Computed values

According to r²SCAN, zinc sulfide (P3m1) has a k²_max (thickness-shear mode) of 0.5 %, a maximum clamped-film piezoelectric constant e31,f of 0.14 C m⁻² and a maximum energy harvesting figure of merit of 0.3 GPa. According to r²SCAN and HSE06, BiO6RuTi (P312) has a k²_max (thickness-shear mode) of 2.5 %, a maximum clamped-film piezoelectric constant e31,f of 1.43 C m⁻² and a maximum energy harvesting figure of merit of 4.5 GPa.